According to HSE06 hybrid DFT, neutral Pd on the Ge site (PdGe) in tetragonal Y₂PdGe₂ (space group #127) (30-atom supercell) has a near-Fermi-level density of states (DOS, window half-width ≈ 0.4 eV) of 0.468 states/eV per atom.
According to OFR2, Y3Au2Al3 (space group P31m) has a near-Fermi-level density of states (DOS, window half-width ≈ 0.4 eV) of 0.629 states/eV per atom.